With MACE-MPA-0 (machine-learned potential), we obtain for CaPdP (Pmc21) an incompressibility of 73 GPa. With HSE06, we obtain for the magnesium mercury telluride MgHg₂Te₃ (P3m1) a computed largest spacing between adjacent energy levels near the Fermi level of 0.518 eV and a computed occupied-unoccupied gap of 0.518 eV. With HSE06, we obtain for O-site H (6-fold site) in barium magnesium oxide BaMgO₂ (P4/nmm) (on 1 of 16 sublattice sites) a computed largest spacing between adjacent energy levels near the Fermi level of 3.725 eV and a computed occupied-unoccupied gap of 0.000 eV. With HSE06, we obtain for the titanium iridium silicide Ti₂IrSi₂ (C2/m) a computed Eg of 0.00 eV. Calculations on Cr-site Fe in magnesium chromium fluoride MgCrF₆ (R3̄) (on 1 of 4 sublattice sites) with PBEsol yield a substitution energy E_sub of 2.89 eV. With LDA, we obtain for a neutral B vacancy (next to 1 As, 2 P and 1 Sb) in B₄PAs₂Sb (Cm) (48-atom supercell) a computed largest spacing between adjacent energy levels near the Fermi level of 0.457 eV and a computed occupied-unoccupied gap of 0.000 eV. Calculations on the tin zirconium fluoride Sn₂ZrF₈ (C2/m) with HSE06 (remark: doubtful: it includes the strain energy of another functional's geometry) yield a heat of formation of -3.02 eV/atom. With AM05, we obtain for W substituting for Pd in kotulskite (PdTe) (P63/mmc) (1 in 16) (remark: doubtful: it includes the strain energy of another functional's geometry) a substitution energy E_sub of 2.33 eV. With HSE06, we obtain for Sr-site In (10-fold site) in strontium vanadium oxide Sr₃V₂O₈ (R3̄m) (on 1 of 6 sublattice sites) (remark: doubtful) a computed largest spacing between adjacent energy levels near the Fermi level of 1.821 eV, a net spin magnetic moment per cell of 0.500 Bohr magnetons and a maximum atom-resolved spin moment of 0.239 Bohr magnetons. When undoped Sr3V2O8 (rhombohedral, R-3m) is measured, the optical gap is 3.85 eV (fundamental absorption boundary, optical absorption). With HSE06, we obtain for a (112̄0)-oriented surface of indium bismuth telluride InBiTe₂ (R3m) (d_slab = 11.0 Å) an E_vac − E_VBM of 4.57 eV. With MS0, we obtain for a (101) film of WSi (about 11 Å thick, with Ge for the outermost Si) a DOS within ~0.2 eV of EF of 0.357 states/eV per atom. Calculations on the (110) surface of RuPdGa2 (P4/mmm) (10.8 Å film) with r²SCAN (remark: doubtful) yield a DOS within ~0.2 eV of EF of 0.415 states/eV per atom. Calculations on the barium strontium rhenium oxide Ba₂SrReO₆ (I4/m) with PBEsol (remark: doubtful: the cell and its end members may not have kept one structure) yield an E_mix (ref. Ba₃ReO₆ and Sr₃ReO₆, both I4/m) of -74.61 meV per atom. With r2SCAN+SOC, we obtain for Zn-site Sn in Ir-Zn-Ga compound Ir₂Zn₂Ga (P4/mbm) (on 1 of 12 sublattice sites) (remark: doubtful: it includes the strain energy of another functional's geometry) a substitution energy E_sub of 0.62 eV. Calculations on BaLaMnNbO₆ (P1) with PBEsol+U (remark: not the ground state) yield a maximum atom-resolved spin moment of 4.593 Bohr magnetons. Calculations on the Mg-Hf-Au compound Mg₅HfAu₆ (P1̄) with LDA yield a DOS within ~0.4 eV of EF of 0.366 states/eV per atom.